Simulation summary

## Si dangling bond with three Si back-bonds in the near-interface region of Si(001) covered by Al₂O₃, 0.9 Å into the Si from interface 1, the upper (001) face of Si against Al2O3, total charge 0, reaction: Si-H → bare Si + H on a nearby anion
HISS + transition-state theory with a kT/h prefactor results
remark: one path at one site in one model; the atom ends bonded to another, not bare; the same calculation in HSE06 missed its lab check
log10 of the zero-point-corrected reverse rate per second (at 125 °C): 5.2
log10 of the zero-point-corrected reverse rate per second (at 400 °C): 8.6

## Si DB backed by three O atoms near the Si₀.₅Ge₀.₅(001)/SiO₂ interface, Si₀.₅Ge₀.₅ strained to Si, 3.6 Å into the amorphous SiO2 from interface 2, total charge 0, reaction: Si-Cl + H2O → Si-OH + HCl
r2SCAN + transition-state theory with a kT/h prefactor results
remark: one path at one site in one model; not checked against measurements
log10 of the zero-point-corrected reverse rate per second (at 125 °C): -5.3
log10 of the zero-point-corrected reverse rate per second (at 400 °C): 2.4

## a Si dangling bond (backed by two O and one Si) near the interface of SiO2 on Si(111), 1.4 Å into the amorphous SiO2 from interface 1, total charge 0, reaction: Si-H + HF → Si-F + H2
HSE06 + transition-state theory with a kT/h prefactor results
remark: one path at one site in one model; an end point may not be fully relaxed; the products have a lower arrangement; not checked against measurements
log10 of the zero-point-corrected reverse rate per second (at 125 °C): -11.5
log10 of the zero-point-corrected reverse rate per second (at 400 °C): -1.3